First-principles data

| compound | system | functional | remark | result |
|---|---|---|---|---|
| α-cristobalite SiO2(101) with 4.9 single silanols per nm² | reaction O-AlMeCl* + H → O-AlCl* + CH4 (ligand's removal by a hydrogen atom; following O-H* + AlMe2Cl → O-AlMeCl* + CH4; the grafted Al is bonded to one O and one OH of the surface), 1.63 nm² cell | rev-vdW-DF2//r²SCAN+rVV10 | not checked against measurements | adsorption energy before reaction (negative if bound) -0.07 eV; reaction energy (from the separated reactants to the separated products) -1.06 eV; reaction energy (from the separated reactants to the adsorbed products, before desorption) -1.21 eV; desorption energy of the gaseous product 0.15 eV |
| (2×1)-reconstructed Si(100) carrying one Br on every dimer atom | etch step (*Si)2SiBr2 + HBr(g) → (*Si)SiBr3 + *SiH (HBr breaking the Si-Si back bond; once the site has reacted with 1 Br2), 1.18 nm² cell | r²SCAN+rVV10 | not checked against measurements; includes the strain of a crowded layer; one ligand starts as a bridge to another atom | adsorption energy before reaction (negative if bound) -0.21 eV |
| clean Ge(111)-(2×2) with adatoms | reaction GeH3CH3(g) → GeH2CH3* + H* (dissociative adsorption; GeH2CH3 goes to the Ge rest atom and H to the Ge adatom) at an adatom and the nearest rest atom (bare Ge and bare Ge), 1.66 nm² cell | HSE06-D3(BJ)//r²SCAN+rVV10 | not checked against measurements | adsorption energy before reaction (negative if bound) -0.44 eV; reaction energy (from the separated reactants to the product) -1.33 eV |